Simulation summary

A neutral Rh-on-Fe antisite (RhFe) in FeRhNi2 (space group P4/mmm) (cell size N_atoms = 32) was studied in r2SCAN+rVV10, where its electronic DOS in a window of about ±0.4 eV centered on the Fermi energy equals 0.648 states/eV per atom, its electron spin polarization in an energy window around E_F equals -36.45 %, its total magnetic moment per cell equals 42.68 μB and its largest on-site spin moment equals 3.307 μB. Within WC, the (11-20) surface of SrLaZn2Si2 (space group P-3m1) (8.4 Å film) is found to have a calculated band gap of 0.0 eV. Within DFT-r2SCAN, Sn incorporated on the Sb sublattice (SnSb) (site 7 of 8) in ordered In0.75Al0.25Sb (space group Cm) (on 1 of 16 sublattice sites) is found to have a substitution energy of 0.9 eV. Within DFT-PBEsol, the (110) surface plane of Heusler TiPd2Al (space group Fm-3m) (10.9 Å thick) is found to have a surface energy σ of 1.7 J/m2. LaAuZn2In (space group I-4m2) was studied in DFT-HSE06, where its electronic DOS in a window of about ±0.4 eV centered on the Fermi energy equals 0.526 states/eV per atom. The (110) surface plane of ordered AlP0.5As0.5 (space group I-42d) (7.9 Å thick) was studied in HLE16, where its electron affinity (EA) equals 4.8 eV. Within DFT-PBEsol, the (11-20) surface plane of Mg2Au4AgAl (space group R-3m) (4.5 Å thick) is found to have an electronic DOS in a window of about ±0.2 eV centered on the Fermi energy of 0.395 states/eV per atom. The (010) surface plane of ordered Cd0.8Zn0.2S (space group Imm2) (10.2 Å thick) was studied in DFT-r2SCAN, where its E_vac − E_VBM equals 6.2 eV. Al incorporated on the B sublattice (AlB) in SrCu2B2O6 (space group I4/mcm) (on 1 of 8 sublattice sites) was studied in PBEsol+DMFT (remark: not the ground state), where its highest long-lived on-site d-electron moment in the paramagnetic (PM) phase equals 0.850 μB and its largest unscreened (instantaneous) d-shell local moment equals 0.939 μB. Within DFT-PBEsol, a neutral U vacancy in U3As4 (space group I-43d) (28-atom cell) is found to have an electronic DOS in a window of about ±0.4 eV centered on the Fermi energy of 1.958 states/eV per atom, an electron spin polarization in an energy window around E_F of 69.90 %, a total magnetic moment per cell of 17.93 μB and a largest on-site spin moment of 1.591 μB. FeCo3Ni8 (space group P-31m) was studied in PET-OMat-S (machine-learned potential), where its second-order elastic constant C44 equals 78.53 GPa, its Poisson's ratio (Voigt–Reuss–Hill average) equals 0.282, its polycrystalline P-wave velocity equals 5.856 km s⁻¹, its shear sound speed (polycrystalline) equals 3.228 km s⁻¹ and its Debye temperature (elastic) equals 483.8 K. Within DFT-PBEsol, ordered KTa0.5Nb0.5O3 (space group Fm-3m) is found to have a heat of formation of -2.7 eV per atom.